Simulation summary

[HSE06 hybrid DFT] monoclinic CrO12P4 (P21): calculated band gap E_g = 1.71 eV
[HSE06 hybrid DFT] RbKSe5 (Cm): calculated band gap E_g = 1.48 eV
[r2SCAN meta-GGA] orthorhombic Ga6PdRh5 (Immm): calculated band gap E_g = 0.00 eV
[HSE06 hybrid DFT] monoclinic Mn(C4H4N2)2(SeCN)2 (C2/m): calculated band gap E_g = 2.50 eV
[r2SCAN+rVV10] orthorhombic AtIn (Cmcm): calculated band gap E_g = 0.87 eV
[r2SCAN meta-GGA] orthorhombic Al3Pd2Ti3 (Pmmm): calculated band gap E_g = 0.00 eV
[r2SCAN+rVV10] monoclinic ordered Ba2AuAs0.5P0.5 (P2/m): calculated band gap E_g = 0.73 eV
[HSE06 hybrid DFT] čejkaite (sodium uranyl tricarbonate) (Cc): calculated band gap E_g = 4.25 eV